compound & space group & case & method & computed E$_{gap}$ [eV] \\
\hline
NaGaP$_2$Se$_3$S$_3$ & P1, No. 1 & - & HSE06+D3 & 2.40 \\
Y5InN6 & P2/m & +2.4% biaxial strain in the (010) plane & DD-RSH-CAM & 1.69 \\